Computed values

- LaSn3Si3 [R-3]: r²SCAN formation energy -0.25 eV atom⁻¹
- monoclinic N$_{16}$NaSr$_7$Ti$_4$V$_4$ [No. 8]: r²SCAN formation energy -1.40 eV atom⁻¹
- orthorhombic O$_4$PtW [No. 63], without spin polarization: HSE formation energy -1.38 eV atom⁻¹
- triclinic AsFTe [No. 2]: r²SCAN+rVV10 formation energy -1.01 eV atom⁻¹
- H4Si9O16 [I-4]: r²SCAN+rVV10 formation energy -2.48 eV atom⁻¹
- tetragonal CoCu$_2$Ni$_2$ [No. 129]: r²SCAN formation energy 0.01 eV atom⁻¹
- orthorhombic Al$_2$CuN$_4$P [No. 62]: r²SCAN formation energy -0.97 eV atom⁻¹
- orthorhombic YBiHfO5 [P212121]: r²SCAN+rVV10 formation energy -3.11 eV atom⁻¹